orthorhombic CaRuGa2 (Pnma, orthorhombic), (010) surface plane, 10.2 Å film by HISS -> work function 3.98 eV
Pd3Au (I4/mmm), (100) surface, 5.9 Å film by DFT (LDA) -> work function 5.65 eV
orthorhombic Sc3Si (Pnma, orthorhombic), (010) surface plane, 12.6 Å film by DFT-PBEsol -> work function 3.10 eV
Ta6Mo (I4/mmm), (101) surface, 9.6 Å film by DFT-PBEsol -> work function 3.82 eV
tetragonal WPtCu (P4/nmm, tetragonal), (100) surface plane, 5.5 Å film by BEEF-vdW -> work function 4.88 eV
C40 TiSi2, (0001) surface plane, 6.5 Å film by DFT (LDA) -> work function 3.98 eV; vs observed: TiSi2 (Fddd): work function = 3.95 eV
Mo3CoNi2Si3 (Imm2), (100) surface, 5.5 Å film by HSE12 -> work function 4.66 eV
orthorhombic HfTi5Ga6 (Immm, orthorhombic), (001) surface plane, 6.0 Å film by DFT-PBEsol -> work function 4.07 eV
tetragonal Hf4NiSi (P4/mcc, tetragonal), (101) surface plane, 6.0 Å film by DFT-r2SCAN -> work function 3.65 eV
TiNb10 (C2/m), (001) surface, 6.2 Å film by DFT-HSE06 -> work function 3.71 eV
Mg3Zn2Sn (P4/mmm), (110) surface, 9.4 Å film by r²SCAN+SOC -> work function 3.75 eV
CdSnSeTe (R3m), sheet, 2 layers by vdW-DF-C09 (remark: doubtful) -> work function 4.59 eV
tetragonal Ba2Sr4Bi3O2 (I4/mmm, tetragonal), (101) surface plane, 9.9 Å film by HSEsol -> work function 2.99 eV
rhombohedral Sc2N (R-3m, rhombohedral), (11-20) surface plane, 6.4 Å film by DFT-HSE06 -> work function 3.21 eV
rhombohedral MgZr2N (R3m, rhombohedral), (11-20) surface plane, 4.9 Å film by DFT-HSE06 -> work function 3.29 eV
SrPdRuGe2 (I-4m2), (100) surface, 8.4 Å film by DFT-PBEsol -> work function 3.97 eV
trigonal SrLaAg2Ge2 (P-3m1, trigonal), (11-20) surface plane, 4.5 Å film by DFT-PBEsol -> work function 3.27 eV
trigonal GeP (P-3m1, trigonal), 2D sheet, 3 layers by DFT (LDA) -> work function 4.80 eV
Y3Pd2 (P4/mbm), (100) surface, 11.5 Å film by DFT-r2SCAN -> work function 3.32 eV
orthorhombic Nb3Ru (Immm, orthorhombic), (010) surface plane, 9.0 Å film by optPBE-vdW -> work function 4.59 eV
monoclinic NiAgCu2Al6 (Cm, monoclinic), (010) surface plane, 8.2 Å film by optPBE-vdW -> work function 4.72 eV
cubic MgZrZn2 (Fm-3m, cubic), (110) surface plane, 6.9 Å film by HSEsol -> work function 4.52 eV
tetragonal Ti2Ni2Al (P4/mbm, tetragonal), (101) surface plane, 9.6 Å film by vdW-DF-cx -> work function 3.33 eV
Ti2VGe2 (P4/mbm), (101) surface, 10.8 Å film by DFT-PBEsol -> work function 4.08 eV